DFT results

formula	space group	method	result
NiCuAl3	P3m1	r2SCAN	density 4.82 g cm⁻³; formation energy with respect to competing phases -26 meV per atom; cohesive energy per atom 4.32 eV per atom; N(EF) 0.19 per eV per atom
rhombohedral IrF3	R-3c, #167	r2SCAN+rVV10	density 8.77 g cm⁻³; formation energy with respect to competing phases -54 meV per atom; cohesive energy per atom 4.07 eV per atom
TlBiO2	P21/m	r2SCAN	density 8.68 g cm⁻³; formation energy with respect to competing phases -20 meV per atom; cohesive energy per atom 3.58 eV per atom
rhombohedral LiCu5Si2	R-3m, #166	r2SCAN	density 6.79 g cm⁻³; formation energy with respect to competing phases 50 meV per atom; cohesive energy per atom 3.91 eV per atom; N(EF) 0.22 per eV per atom
tetragonal CmTeCl	P4/nmm, #129	r2SCAN+rVV10	density 8.63 g cm⁻³; formation energy with respect to competing phases -11 meV per atom; cohesive energy per atom 4.70 eV per atom
Sr3BeO4	P-43m	r2SCAN+rVV10	density 4.24 g cm⁻³; formation energy with respect to competing phases 476 meV per atom; cohesive energy per atom 5.20 eV per atom
cubic PtGeTe	P213, #198	r2SCAN	density 10.52 g cm⁻³; formation energy with respect to competing phases 29 meV per atom; cohesive energy per atom 4.42 eV per atom
monoclinic Sr2MnTeO6	P21/c, #14	r2SCAN+U	density 5.78 g cm⁻³; formation energy with respect to competing phases -42 meV per atom